First-principles data

RPBE gives a missing Rh atom in the fcc Rh(311) surface (larger 165-site slab cell, bulk-terminated surface) (remark: not checked against measurements) a formation energy with respect to the bulk of 0.42 eV.
r2SCAN ΔSCF predicts that a Ga atom (neighbours O at 1.86, 1.87, 1.91, 1.92 and 2.10 Å; nearest metal Ga at 2.80 Å; 2.49 Å from the defect) at interstitial H (charge +1; as a hydroxyl; nearest metals Ga at 2.5 Å, In at 2.6 Å, Zn at 2.7 Å, Ga at 2.9 Å and Ga at 3.3 Å) in amorphous In-Ga-Zn oxide (In:Ga:Zn = 1:3:2) (remark: not checked against measurements; a learned potential made the glass; without the cell's charged background, about 0.2 eV higher per unit of positive charge) has a Ga 2p core-level binding energy shift relative to the Ga average in the defect-free film of -0.02 eV.
transition-state theory on HSE06-D3(BJ)//r2SCAN+rVV10 gives butanethiol adsorbed on H-passivated Si(100)-2×1 with each dimer atom bonded to one H (10 Pa gas pressure, 1.18 nm² cell) (remark: not checked against measurements) a log10 of the equilibrium fractional coverage by the intact molecule at 250 °C, ignoring reactions of -8.5.
ωB97X-D3(BJ) gives the gas-phase addition MoO2Cl2 + CH3OH → MoO(CH3O)(OH)Cl2 an internuclear distance R(H-O) of the ruptured bond in the reaction product of 4.14 Å, a product Mayer bond order for the broken hydrogen–oxygen bond of 0.00, a distance between the newly bonded Mo and O atoms in the product of 1.83 Å, a Mayer bond order (MBO) of the newly formed Mo–O bond in the product of 1.10, a distance between the newly bonded H and O atoms in the product of 0.96 Å and a Mayer bond order (MBO) of the newly formed H–O bond in the product of 0.94.